formula & symmetry & case & theory & remark & result \\
\hline
4H-SiC & P6$_{3}$mc & boron atom occupying a silicon lattice site next to a vacancy on the silicon sublattice (BSi–VSi), Si(h)–Si(h) pair, M = 3 μB (q = -2), M = 2 μB (q = -3), metastable at q = -3 & HSE & the spin is unsure; the pair isn't bound at some charges; such values missed their lab check & FWHM at 0 K of the luminescence from hole capture by a centre of charge -3 0.38 eV \\
alpha-quartz SiO$_{2}$ & - & fluorine atom occupying an oxygen lattice site (FO), net magnetization 1 μB (q = 0), 0 μB (q = -1), metastable geometry for q = -1 & HISS & one charge is never the lowest (negative U); such values missed their lab check & FWHM at 0 K of the luminescence from hole capture by a centre of charge -1 0.71 eV \\
wurtzite GaN & P63mc & B on Ga's site next to a vacancy of Ga, net spin 2 μB at charge +1 and 3 μB at charge 0 & HISS & the same atoms are lower as another defect; may be a broken-symmetry spin state; the spin is unsure; such values missed their lab check & luminescence band width at 0 K for capture of an electron by the defect with charge +1 0.32 eV; FWHM at 0 K of the luminescence from hole capture by a centre of charge 0 0.43 eV \\
monoclinic HfO$_{2}$ & P2$_{1}$/c & osmium atom occupying a hafnium lattice site (OsHf), spin magnetic moments of 3 and 2 μB in charge states +1 and 0, respectively & HSE & such values missed their lab check & luminescence band width at 0 K for capture of an electron by the defect with charge +1 0.51 eV \\
wurtzite AlN & P63mc & Zr on Al's site, net spin 1 μB at charge 0 and 2 μB at charge -1 & DD-r2SCAN & such values missed their lab check & FWHM at 0 K of the luminescence from hole capture by a centre of charge -1 0.51 eV \\
monoclinic ZrO2 & P21/c & vacancy of O, on the O site with 3 Zr neighbours at a mean 2.09 Å, net spin 1 μB at charge +1 and 0 μB at charge 0, in a metastable form at charge 0 & HISS & the host also self-traps holes; such values missed their lab check & FWHM at 0 K of the luminescence from hole capture by a centre of charge 0 0.52 eV \\
zinc-blende InP & F-43m & vacancy of P, net spin 1 μB at charge 0 and 0 μB at charge -1 & HISS & one charge is never the lowest (negative U); such values missed their lab check & FWHM at 0 K of the luminescence from hole capture by a centre of charge -1 0.16 eV \\
β-Ga$_{2}$O$_{3}$ & - & nitrogen at an interstitial site (N$_\text{i}$), net magnetization 0 μB (q = +3), 1 μB (q = +2), metastable geometry for q = +3 & r²SCAN & the same atoms are lower as another defect; such values missed their lab check & luminescence band width at 0 K for capture of an electron by the defect with charge +3 0.59 eV \\
diamond cubic Si & - & substitutional zinc atom (ZnSi), spin magnetic moments of 1 and 0 μB in charge states -1 and -2, respectively & DD-r2SCAN & this level is far from its measurements; such values missed their lab check & luminescence band width at 0 K for capture of an electron by the defect with charge -1 0.15 eV \\
monoclinic ordered Hf$_{0.5}$Zr$_{0.5}$O$_{2}$ & Pc & tungsten atom occupying a hafnium lattice site (WHf), spin magnetic moments of 1 and 2 μB in charge states +1 and 0, respectively & DD-r2SCAN & such values missed their lab check & luminescence band width at 0 K for capture of an electron by the defect with charge +1 0.56 eV \\
monoclinic InGaZnO$_{4}$ & P2/m & vacancy on the gallium sublattice (VGa), no cation disorder, net spin moment per supercell 1 μB in charge state -2 and 0 μB in charge state -3 & HISS & one charge is never the lowest (negative U); the same atoms are lower as another defect; such values missed their lab check & FWHM at 0 K of the luminescence from hole capture by a centre of charge -3 0.47 eV \\
zinc-blende SiGe & F-43m & Mn on Si's site, an ordered alloy, net spin 3 μB at charge 0 and 4 μB at charge -1 & DD-r2SCAN & may be a broken-symmetry spin state; such values missed their lab check & luminescence band width at 0 K for capture of an electron by the defect with charge 0 0.08 eV; FWHM at 0 K of the luminescence from hole capture by a centre of charge -1 0.06 eV \\
β-Si$_{3}$N$_{4}$ & P6$_{3}$/m & rhodium atom occupying a silicon lattice site (RhSi), spin magnetic moments of 1 and 2 μB in charge states 0 and -1, respectively & HSE & such values missed their lab check & luminescence band width at 0 K for capture of an electron by the defect with charge 0 0.53 eV; FWHM at 0 K of the luminescence from hole capture by a centre of charge -1 0.49 eV \\
Ge-I & - & substitutional nickel atom (NiGe), spin magnetic moments of 1 and 2 μB in charge states -1 and -2, respectively & DD-r2SCAN & the spin is unsure; such values missed their lab check & luminescence band width at 0 K for capture of an electron by the defect with charge -1 0.07 eV; FWHM at 0 K of the luminescence from hole capture by a centre of charge -2 0.05 eV \\
alpha-Al$_{2}$O$_{3}$ & R-3c & rhodium at an interstitial site (Rh$_\text{i}$), net magnetization 0 μB (q = +3), 1 μB (q = +2), metastable geometry for q = +3 & HISS & such values missed their lab check & luminescence band width at 0 K for capture of an electron by the defect with charge +3 0.86 eV; FWHM at 0 K of the luminescence from hole capture by a centre of charge +2 0.84 eV \\
ZB GaAs & - & titanium atom occupying a gallium lattice site (TiGa), spin magnetic moments of 1 and 2 μB in charge states 0 and -1, respectively & r²SCAN & one charge would lose its carrier to a band; such values missed their lab check & FWHM at 0 K of the luminescence from hole capture by a centre of charge -1 0.09 eV \\